Simulation summary

(101)-oriented Ti4IrRh surface [P4/mmm, tetragonal], d_slab = 8.7 Å by optB88-vdW (remark: doubtful: it includes the strain energy of another functional's geometry) → surface energy 2.64 J/m²
(10-10)-oriented Sc6FeSe2 surface [P-62m, hexagonal], d_slab = 19.0 Å by PET-OMat-S (machine-learned potential) → surface energy 0.48 J/m²
(010)-oriented In2AlSb3 surface [Cm, monoclinic], d_slab = 5.8 Å by PET-OMat-S (machine-learned potential) → surface energy 0.20 J/m²
(110)-oriented Ta8Nb3 surface [C2/m, monoclinic], d_slab = 4.4 Å by r2SCAN → surface energy 2.65 J/m²
(0001)-oriented MoPt3Pd3 surface [P63/m, hexagonal], d_slab = 11.2 Å by PBEsol → surface energy 1.98 J/m²
(010)-oriented YSbS3 surface [P21/m, monoclinic], d_slab = 8.1 Å by vdW-DF3-opt1 (remark: doubtful: it includes the strain energy of another functional's geometry) → surface energy 0.70 J/m²
(100)-oriented Ni3Ge surface [I4/mmm, tetragonal], d_slab = 7.2 Å by PBEsol → surface energy 2.15 J/m²
(100)-oriented La4Ag2O surface [I4/mmm, tetragonal], d_slab = 12.4 Å by HSE06 (remark: doubtful: it includes the strain energy of another functional's geometry) → surface energy 0.86 J/m²
IrPd3 [I4/mmm], (100) surface, 3.9 Å film by vdW-DF-cx (remark: doubtful: it includes the strain energy of another functional's geometry) → surface energy 2.36 J/m²
(100)-oriented NpAsS surface [P4/nmm, tetragonal], d_slab = 9.5 Å by PET-OMat-S (machine-learned potential) → surface energy 1.04 J/m²
HfNb6Mo2 [C2/m], (100) surface, 9.8 Å film by r2SCAN → surface energy 2.90 J/m²
(110)-oriented chalcopyrite ZnSiSb2 surface, d_slab = 12.8 Å by MS1 (remark: doubtful: it includes the strain energy of another functional's geometry) → surface energy 0.64 J/m²
(001)-oriented Ir2Rh surface [I41/amd, tetragonal], d_slab = 22.9 Å by PBEsol → surface energy 3.10 J/m²
(110)-oriented CaYPt2 surface [Fm-3m, cubic], d_slab = 9.7 Å by PBEsol → surface energy 1.02 J/m²
(100)-oriented BaAgBi surface [P4/nmm, tetragonal], d_slab = 12.4 Å by PBEsol → surface energy 0.59 J/m²
(001)-oriented NiAu surface [P4/nmm, tetragonal], d_slab = 6.9 Å by optPBE-vdW (remark: doubtful: it includes the strain energy of another functional's geometry) → surface energy 0.90 J/m²